Simulation summary

HCOOH* → HCO* + OH* on Mo(110) precovered with 5.3 Br atoms/nm², lateral cell area: 1.12 nm² by harmonic transition-state theory on r2SCAN+rVV10//rev-vdW-DF2 (remark: the same calculation in rev-vdW-DF2 missed its lab check on clean surfaces' barriers; the layer rearranges into a higher form than its reference, and a lower one may exist) -> log10 of the forward rate constant in s⁻¹ (200 °C) 10.6, log10 of the forward rate constant in s⁻¹ (300 °C) 11.1, log10 of the forward rate constant in s⁻¹ (400 °C) 11.4, log10 of the backward rate constant in s⁻¹ (300 °C, per site at unit coverages) -3.0
reaction Ru(CH3NC(CH3)NCH2)(Me-amd)(CO)2* → Ru(Me-amd)(CO)2* + CH3NC(CH3)NCH2* on Ru(0001), Me-amd: N,N'-dimethylacetamidinate by harmonic transition-state theory on rev-vdW-DF2 (remark: this method missed its lab check on barriers; the barrier may be far too high, as the path may not begin at the reactant's lowest pose; no saddle, as the path falls straight to the products) -> log10 of the forward rate constant in s⁻¹ (200 °C) 9.9, log10 of the forward rate constant in s⁻¹ (300 °C) 10.4, log10 of the forward rate constant in s⁻¹ (400 °C) 10.7, log10 of the backward rate constant in s⁻¹ (300 °C, per site at unit coverages) 3.7